## Ag (elemental silver) [Fm-3m]
optB86b-vdW results
remark: doubtful
average DOS within approximately ±0.2 eV of the Fermi level: 0.267 states/eV per atom